[MACE-MPA-0 (machine-learned potential)] TiPdAl (10-10) [P6₃/mmc, hexagonal], film thickness 3.8 Å: surface energy = 1.81 J/m²
[r²SCAN] SrLa₂Rh₉ [R-3m, rhombohedral], neutral Rh vacancy (site 3 of 3), cell size N_atoms = 36: density of states within about 0.4 eV of the Fermi energy = 0.967 states/eV per atom
[BEEF-vdW] TaW5 [C2/m], (100) surface, 9.5 Å film: electron work function = 4.42 eV
[HISS] In₂HfCl₂Br₄ (110) [C2/m, monoclinic], film thickness 11.7 Å: calculated bandgap = 3.92 eV